Simulation summary

r²SCAN predicts that the (010) face of MgRh3In2 [Cmmm, No. 65] (6.7 Å thick) has a work function of 4.5 eV.
HSE12s gives the (100) face of Ni3CuAl2 [Cmmm, No. 65] (5.2 Å thick) (remark: doubtful: the k-mesh, or the interpolation on it, may be too coarse) a work function of 4.5 eV.
r²SCAN predicts that the (101) face of HfCuGe2 [P4/nmm, No. 129] (6.9 Å thick) has a work function of 5.0 eV.
r2SCAN+rVV10 predicts that the (100) face of Sc2Mn2CSi2 [I4/mmm, No. 139] (5.7 Å thick) (remark: doubtful) has a work function of 3.9 eV.